LaRuIrB2 (I-4m2), (100) surface, 5.9 Å film by r²SCAN+SOC -> E_surf 2.20 J m⁻²
tetragonal HfTi4N5 (I4/mmm), (110) surface plane, 4.3 Å thick by PBEsol -> E_surf 1.57 J m⁻²
hexagonal RbAuTe (P63/mmc), (11-20) surface plane, 9.4 Å thick by WC (remark: doubtful: it includes the strain energy of another functional's geometry) -> E_surf 0.25 J m⁻²
monoclinic Fe2Pt2Ni5 (C2/m), (100) surface plane, 12.0 Å thick by MACE-MPA-0 (machine-learned potential) -> E_surf 1.70 J m⁻²
orthorhombic YScIr (Pnma), (010) surface plane, 12.7 Å thick by PBEsol -> E_surf 1.31 J m⁻²
orthorhombic Sc6Ru5Sn (Immm), (001) surface plane, 13.5 Å thick by PET-OMat-S (machine-learned potential) -> E_surf 1.87 J m⁻²
monoclinic MgBe2Te3 (Cc), (010) surface plane, 12.6 Å thick by HSE06 -> E_surf 0.38 J m⁻²
Zr4AlC2Sb (P-6m2), (11-20) surface, 8.3 Å film by PET-MAD-S 1.6 (machine-learned potential) -> E_surf 1.97 J m⁻²
rhombohedral SrAg2Zn (R-3m), (11-20) surface plane, 9.1 Å thick by BEEF-vdW (remark: doubtful: it includes the strain energy of another functional's geometry) -> E_surf 0.61 J m⁻²
YCuO3 (Pbcm), (010) surface, 12.1 Å film by MACE-MPA-0 (machine-learned potential) -> E_surf 1.06 J m⁻²
orthorhombic Hf2Ga2Al (Fdd2), (100) surface plane, 7.0 Å thick by r2SCAN -> E_surf 1.79 J m⁻²
orthorhombic MgRh2Si (Cmcm), (001) surface plane, 10.5 Å thick by PET-OMat-S (machine-learned potential) -> E_surf 1.76 J m⁻²
monoclinic NiAgSe3 (C2/m), (010) surface plane, 11.6 Å thick by MACE-MPA-0 (machine-learned potential) -> E_surf 0.53 J m⁻²
tetragonal RhAl8 (I4/mmm), (100) surface plane, 16.8 Å thick by r2SCAN -> E_surf 1.09 J m⁻²
L21 TaNi2Al, (110) surface plane, 6.3 Å thick by SevenNet-l3i5 (machine-learned potential) -> E_surf 1.72 J m⁻²
monoclinic TlNi3O6 (C2/m), (010) surface plane, 4.2 Å thick by HSE06 (remark: doubtful: it includes the strain energy of another functional's geometry) -> E_surf 1.15 J m⁻²
tetragonal Hf5NbRu4 (P4/mmm), (110) surface plane, 9.1 Å thick by HSE06 (remark: doubtful: it includes the strain energy of another functional's geometry) -> E_surf 2.43 J m⁻²
orthorhombic VPd2 (Immm), (100) surface plane, 12.1 Å thick by r2SCAN (remark: doubtful: it includes the strain energy of another functional's geometry) -> E_surf 2.13 J m⁻²
tetragonal Y5Bi4Se (I4/m), (110) surface plane, 13.7 Å thick by SevenNet-l3i5 (machine-learned potential) -> E_surf 0.69 J m⁻²
MgZrN2 (Pnma), (001) surface, 11.1 Å film by HSE06 -> E_surf 1.51 J m⁻²
InAl3As3Sb (Cm), (010) surface, 8.3 Å film by PBEsol -> E_surf 0.65 J m⁻²
In2GaAl2Sb5 (I-4m2), (100) surface, 4.5 Å film by HSE06 -> E_surf 0.42 J m⁻²
triclinic Pt2Cu13 (P-1), (100) surface plane, 10.6 Å thick by r2SCAN -> E_surf 1.83 J m⁻²
NbPt2 (I4/mmm), (110) surface, 7.2 Å film by PBEsol -> E_surf 1.90 J m⁻²